Simulation summary

## Ti2CN (C2/m), -3% uniaxial strain along [100]
r2SCAN results
longest distance from C to its first shell of neighbours: 2.139 Å
mean transverse strain: 0.653 %

## C3 Ge4 Si5 (Pm), external pressure of 4 GPa
r2SCAN results
longest distance from C to its first shell of neighbours: 2.089 Å
change in volume: -3.530 %